With r2SCAN, we obtain for a neutral Pt monovacancy (V_Pt) (next to 1 Hf and 11 Pt) in tetragonal Pt8Hf (I4/mmm) (calculated in a cell of 27 atoms) a mean density of states in a window of roughly ±0.4 eV centred on E_F of 0.793 states/eV per atom.
With HSE12, we obtain for Pb at the Ga position (Pb_Ga) in tetragonal GaMoNbTi (P4mm) (site fraction 1/8) a mean density of states in a window of roughly ±0.4 eV centred on E_F of 0.265 states/eV per atom.
Calculations on Ni at the Pt position (Ni_Pt) (next to 3 Co, 3 Cu and 6 Pt) in rhombohedral Cu3Pt2Co2 (R3m) (12.5% Ni substitution) with r2SCAN yield a mean density of states in a window of roughly ±0.4 eV centred on E_F of 0.653 states/eV per atom, an electron spin polarization in an energy window around E_F of -47.22 %, a net μ_spin per cell of 16.75 Bohr magnetons and a largest local spin magnetic moment μ_spin of 2.063 Bohr magnetons.
Calculations on Pb substituting for In in Mg6InSn (P4/mmm) (1 in 8) with HSE06 (remark: doubtful) yield a mean density of states in a window of roughly ±0.4 eV centred on E_F of 0.391 states/eV per atom.
With BEEF-vdW, we obtain for Pb substituting for Al in Au5Ag4Al (P4/mmm) (1 in 4) a mean density of states in a window of roughly ±0.4 eV centred on E_F of 0.270 states/eV per atom.
Calculations on orthorhombic GaNbTa2N (Cmc2_1) with PBEsol yield a mean density of states in a window of roughly ±0.4 eV centred on E_F of 0.436 states/eV per atom, a Voigt–Reuss–Hill shear modulus of 105.8 GPa, an aggregate Young's modulus Y (VRH) of 276.1 GPa, a highest Γ-point phonon frequency of the simulation cell of 621.6 cm^-1, an E_mix (ref. Ta3GaN and Nb3GaN, both Cmcm) of -4.932 meV per atom and a Voigt-Reuss-Hill Poisson ratio ν_VRH of 0.304.
With r2SCAN, we obtain for Pt at the Pd position (Pt_Pd) (site 1 of 3) in orthorhombic InPd4Sr2As3 (C222) (site fraction 1/12) a mean density of states in a window of roughly ±0.4 eV centred on E_F of 0.509 states/eV per atom.
Calculations on a neutral Hf monovacancy (V_Hf) in tetragonal InZrHf2C (P4/mmm) (calculated in a cell of 30 atoms) with PBEsol yield a mean density of states in a window of roughly ±0.4 eV centred on E_F of 0.499 states/eV per atom.